Computed values

With r2SCAN meta-GGA, we obtain for Nb-doped InGaZnO4 (R3m, 25% of In sites substituted, 3.1×10²¹ cm⁻³) (crystal with Ga and Zn in separate layers, periodic array of neutral dopants, at the undoped r2SCAN lattice, site symmetry 3m, no spin-orbit coupling) (remark: not checked against measurements; another form is close in energy, and other methods may prefer it; dopant states pin the Fermi level, so the carrier count is an estimate) a mean energy of the minority-spin Nb d level in the conduction band (above the valence band edge) of 4.65 eV, a bottom of the minority-spin Nb d level in the conduction band (above the valence band edge) of 4.04 eV, a top of the minority-spin Nb d level in the conduction band (above the valence band edge) of 5.47 eV, an occupancy of the minority-spin Nb d level in the conduction band of 0.0 % and a share on Nb of the minority-spin Nb d level in the conduction band of 60 %.

Calculations on crystalline InGaZnO4 (R3m) containing 7.7×10²⁰ cm⁻³ of substitutional Nb on 6.25% of the Ga positions (non-SOC calculation, crystal with distinct Ga and Zn layers, ordered array of charge-neutral dopants, local symmetry Cs, undoped lattice constants from r2SCAN) with LAK on r2SCAN geometries (remark: not checked against measurements; another form is close in energy, and other methods may prefer it) yield a mean energy of the minority-spin Nb d level in the conduction band (above the valence band edge) of 4.63 eV, a bottom of the minority-spin Nb d level in the conduction band (above the valence band edge) of 4.22 eV, a top of the minority-spin Nb d level in the conduction band (above the valence band edge) of 5.09 eV, an occupancy of the minority-spin Nb d level in the conduction band of 0.0 % and a share on Nb of the minority-spin Nb d level in the conduction band of 56 %.